{"compound": "cubic Y2O3", "space_group": "Ia-3", "system": "Ge on Y's site next to Si on Y's site, charge +1, spin 1/2, on the Y site with 6 O at a mean 2.28 Å and the Y site with 6 O at a mean 2.28 Å, about C1 symmetry, nucleus: Y with 6 O at 2.25 to 2.37 Å, 3.79 Å from the atom with the most spin", "method": "DFT-HSE06", "remark": "this charge is never the stable one; the isotropic part lacks core polarization", "⁸⁹Y hyperfine A-tensor eigenvalue of smallest magnitude [MHz]": -6.22, "intermediate-magnitude principal value of the ⁸⁹Y hyperfine tensor [MHz]": -6.27, "⁸⁹Y principal hyperfine coupling constant (largest in magnitude) [MHz]": -8.62}
{"compound": "(111)-oriented BaTiO₃/CaTiO₃ perovskite superlattice", "system": "2+2 cation planes per period, relaxed, R3 (#146), axes of the pseudocubic cell with a ≤ b ≤ c", "method": "DFT-PBEsol", "remark": "not checked against measurements", "a [Å]": 3.911, "lattice constant b [Å]": 3.911, "unit cell parameter c [Å]": 3.911, "V_f.u. [Å³]": 59.84, "average cation–anion–cation bond angle between linked octahedra [deg]": 164.5, "largest cell-angle deviation Δθ_max from 90° [deg]": 0.2}
{"compound": "gaseous P(NHMe)3", "system": "name: tris(methylamino)phosphine", "method": "B2GP-PLYP-D3(BJ)//ωB97X-D3(BJ)", "remark": "not checked against measurements", "first vertical ionization energy [eV]": 7.87, "AIE [eV]": 6.98}
{"compound": "aluminium arsenide (AlAs)", "space_group": "F4̄3m, no. 216", "system": "equitriaxial tensile stress state", "method": "DFT-r2SCAN", "minimum Christoffel stiffness over all directions and polarisations (12% mean linear strain) [GPa]": 22.6}
{"compound": "hydroxylated rutile SnO2(110), with 4.7 terminal OH and 4.7 bridging OH per nm²", "system": "reaction O-SnI3* + H2O → O-SnI2(OH)* + HI (co-reactant's ligand exchange; following O-H* + SnI4 → O-SnI3* + HI; the grafted Sn is bonded to one O and one OH of the surface), 1.29 nm² cell", "method": "rev-vdW-DF2//r²SCAN+rVV10", "remark": "not checked against measurements; sensitive to the slab's thickness", "initial-state adsorption energy ΔE_ads (negative if energetically favourable) [eV]": -0.61, "overall reaction energy ΔE (isolated reactants → isolated products) [eV]": 0.82, "reaction energy at the best site found, after byproduct desorption and relative to the separated reactants [eV]": 0.64, "E(adsorbed products before desorption) − E(separated reactants) [eV]": 0.53, "ΔE_des (gaseous product) [eV]": 0.28}
{"compound": "thermal ALD of Rh on Rh(211) from Rh(MeCp)(chd), then O₂", "system": "doses: 10 Pa for 2 s then 100 Pa for 10 s, with 5 s purges, chd: 1,3-cyclohexadiene", "method": "a mean-field microkinetic model on rev-vdW-DF2 (worse than guessing on published processes)", "remark": "this model missed its lab check; every site acts as a step edge in the model; the precursor already loosens a ligand as it lands; the model has no sink for the precursor's carbon, so any that stays limits growth; no sign that the precursor is stable; crowding rests on a rough rule; saturation is unsure, as dense layers rebuild the surface; rests on which adsorbates are assumed to crowd each other; the precursor may go on decomposing, so the real window may end far lower; the film may be impure; by-products leave only because the model's crowding weakens their binding", "high-temperature end of the ALD window for a scan from 50 to 400 °C [°C]": 400}
{"compound": "WSi2", "space_group": "I4/mmm", "system": "He migration by the interstitial mechanism, at the highest saddle for diffusion within the (001) plane, He next to 2 Si", "method": "DFT-r2SCAN", "lower He vibrational frequency ħω normal to the jump path in a rigid host lattice [meV]": 67, "higher He vibrational frequency ħω normal to the jump path in a rigid host lattice [meV]": 107}
{"compound": "fluorinated monoclinic HfO₂(1̄11) surface at a F coverage of 18.3 nm⁻²", "system": "ligand transfer F* + SiBr4 → Br* + SiFBr3, which hands Br to a top Hf atom (originally bonded to 5 F and 3 O), cell area 1.31 nm²", "method": "ωB97M-V//r²SCAN+rVV10", "remark": "r2SCAN+rVV10 missed its lab check on barriers; a higher saddle may lie on the way; a lower path may exist; the product has a lower form; the starting site has a lower form; the surface is metastable, as it has a lower form", "effective barrier including desorption, defined as the largest rise from any state to a later state [eV]": 1.60}
{"compound": "initially clean Ir(100) after adsorption of 27.2 F atoms per nm²", "system": "removal of one surface atom as IrF6(g), cell area 1.18 nm²", "method": "RPBE//r²SCAN+rVV10", "remark": "not checked against measurements; a rebuilt layer, which a real surface needn't reach; an upper bound", "lowest removal energy found among the sites, with any ligands supplied by the surface [eV]": -0.32}
{"compound": "gas-phase ion-pair formation e⁻ + TaCl4(NHMe) → TaCl3(NHMe)⁺ + Cl⁻ + e⁻", "method": "CCSD(T)//ωB97X-D3(BJ)", "remark": "not checked against measurements", "reaction threshold energy from thermochemistry at 0 K [eV]": 6.88}
{"compound": "In₂O₃ in the amorphous state", "system": "In atom (bonded to 6 O; 3.04 Å from the defect) at an O vacancy holding one H (charge +1; as H on metal; the missing O was bonded to 4 In; nearest metals In at 2.3 Å, In at 2.4 Å, In at 2.5 Å, In at 2.5 Å and In at 3.0 Å)", "method": "LAK on r²SCAN geometries", "remark": "such values missed their lab check, which had only other elements; a learned potential made the glass; the sign means little, as η is near 1", "¹¹⁵In quadrupolar coupling constant C_Q [MHz]": 172}
{"compound": "zircon-type ZrSiO₄", "system": "Al substitutional on Si next to a P substitutional on Si, charge +1, spin 1/2, about Cs symmetry, nucleus: Zr with 8 O at 2.07 to 2.30 Å, 2.23 Å from the atom with the most spin", "method": "r²SCAN on HSE06 geometries", "⁹¹Zr quadrupole coupling constant C_Q [MHz]": 14.2, "net unpaired spin inside the atomic Voronoi polyhedron [electrons]": -0.011}
{"compound": "bare a-Al₂O₃", "system": "etch step *OH + *OH → *O + H2O(g) (H2O forming from OH and a neighbouring OH; once the site has reacted with 2 HF), at a site with one O that starts bonded to H at 0.97, Al at 1.86 and Al at 1.87 Å, whose 0.97 Å bond breaks, 1.11 nm² cell", "method": "rev-vdW-DF2//r²SCAN+rVV10", "remark": "not checked against measurements; one patch of a glass that a learned potential made; the initial surface may have a lower form", "ΔE‡ [eV]": 1.45, "energy barrier for the back reaction from the adsorbed product complex [eV]": 0.23}
{"compound": "additional Br atom in a-WN", "system": "not ZPE-corrected, mean across cells", "method": "RPBE on rescaled r²SCAN geometries", "remark": "not checked against measurements; a site's energy may be too low, if the glass itself settled; a most stable site has a host atom moved to another place, and a lower one may have been missed; the glass itself settled at a site, which makes this unsure; a learned potential made the glass", "E_sol (most stable site, per atom, vs. Br₂ gas) [eV]": 0.89}
{"compound": "gaseous AsCl2(NEt2)", "system": "name: dichloro(diethylamino)arsine", "method": "binary-encounter-Bethe (BEB) theory on G0W0 levels//ωB97X-D3(BJ)", "remark": "not checked against measurements", "total electron-impact ionization cross section at 70 eV [Å²]": 24.7, "total electron-impact ionization cross section at 100 eV [Å²]": 23.7, "total electron-impact ionization cross section at 200 eV [Å²]": 18.4, "total electron-impact ionization cross section at 500 eV [Å²]": 10.6, "total electron-impact ionization cross section at 1000 eV [Å²]": 6.36}
{"compound": "freestanding (001)-oriented Hf₀.₅Zr₀.₅O₂ thin film 6 cation layers thick, cut from the ferroelectric orthorhombic Pca2_1 phase", "system": "P along c, Hf and Zr in alternate planes, 1×2 periodicity, 2 OH⁻ on the positive polar surface and 2 H⁺ on the negative polar surface, doping 2 Sm_Hf and 1 V_O per 53 Å², dopant sites in the central layers", "method": "r²SCAN+rVV10", "remark": "not checked against measurements; the doped film is only metastable; includes a rearrangement of a face; sensitive to the arrangement of H; its sign can depend on which middle layer the dopants took", "doping-induced shift of the vacuum level at the positive polar face relative to that at the negative polar face [eV]": -1.14}